GGA-PBEsol predicts that 6H-SiC (P63mc, no. 186) (+3% axial strain along [0001] at fixed cross-section) has an electron effective mass m* of 0.67 m₀. Measurements on unstrained SiC (6H, P63mc) find an electron mass of 0.61 m_e.
GGA-PBE predicts that tetragonal TiTaC2 (I41/amd, no. 141) (remark: doubtful: it includes the strain energy of another functional's geometry) has a formation enthalpy of -0.8 eV per atom.
PBEsol on HSE06 bands+SOC predicts that CdTe has an isotropically averaged electron mobility μe at 300 K of 1284 cm²/Vs, an average electron mobility in the strained plane at 300 K of 1284 cm²/Vs, a μe,⊥(300 K) along the strain-plane normal of 1284 cm²/Vs, a directionally averaged hole mobility at 300 K of 100.7 cm²/Vs, a mean mobility of holes parallel to the strained plane at 300 K of 100.7 cm²/Vs and a hole mobility perpendicular to the strained plane at 300 K of 100.7 cm²/Vs. Experimentally, CdTe (F-43m) has an electron mobility of 1050 cm²/(V s) (300 K, low field) and a hole mobility of 100 cm²/(V s) (zinc blende, approximate).
WC gives zinc-blende ZnS (F-43m, no. 216) (at 4.5 GPa) an electron effective mass m* of 0.18 m₀. As measured, ZnS (zincblende, F-43m) at ambient pressure has an electron mass of 0.34 m_e (average mass at zone centre).
GGA-PBEsol predicts that CsCl-type RuSi has a room-temperature resistivity of 4 uOhm cm.
r²SCAN gives B2 IrAl (Pm-3m) (at 2 GPa) (remark: doubtful) a DOS near EF (about ±0.2 eV) of 0.201 states/eV per atom.
GGA-PBE predicts that CuAl2 (P4/mmm) has a DOS near EF (about ±0.2 eV) of 0.292 states/eV per atom.
GGA-PBEsol gives cubic ordered HgSe0.25S0.75 (P-43m, no. 215) an average volume per atom of 26 Å^3/atom.
GGA-PBE gives geikielite (MgTiO3) (R-3) a calculated E_gap of 3.6 eV. Measurements on it find a band gap of 3.7 eV (298 K).
revPBE+D3(BJ) gives wurtzite BN an electron effective mass m* of 0.58 m₀.
GGA-PBE gives hcp Zn (P63/mmc, no. 194) ((0001) plane strained biaxially by -1.2%) (remark: doubtful: the average over energy may be far from the value at the Fermi level itself, and can even change the other way) a DOS near EF (about ±0.2 eV) of 0.199 states/eV per atom.
GGA-PBE gives CaCN2 (R-3m) (-0.75% biaxial strain in the (0001) plane) a calculated minimum direct band gap of 4.297 eV.